According to transition-state theory on r²SCAN+rVV10, tetrakis(dimethylamido)hafnium adsorbed on a full inhibitor layer of methanethiol (bound by MeSH → CH3S* + ½ H2; 8.1 per nm²) on bare tungsten(110) (1.48 nm² supercell, gas pressure 10 Pa) (remark: not checked against measurements; with estimated vibrations) has a log10 of the equilibrium fractional coverage by the intact molecule at 250 °C, ignoring reactions of -8.4.
According to transition-state theory on rev-vdW-DF2//r²SCAN+rVV10, the reaction Hf(NEtMe)4 → HfC12H32N4(H)* (in which the surface's O-H bond parts, with what it took from the surface in brackets; Hf(NEtMe)4 = tetrakis(ethylmethylamido)hafnium) at a full inhibitor layer of butanethiol (bound by BuSH + OH* → C4H9S* + H2O; 3.3 per nm²), less one molecule per cell, on amorphous HfO₂ surface with an OH density of 6.7 nm⁻² (1.19 nm² supercell, gas pressure 10 Pa) (remark: not checked against measurements; from a constrained structure, not a true saddle; one patch of a glass that a learned potential made; the product can fall back, so it assumes a further step that takes 1 s; with estimated vibrations) has a log10(net TOF / s⁻¹) at 150 °C, without competing reactions of -3.4, a log10(net TOF / s⁻¹) at 250 °C, without competing reactions of -6.6 and a log10(net TOF / s⁻¹) at 350 °C, without competing reactions of -8.8.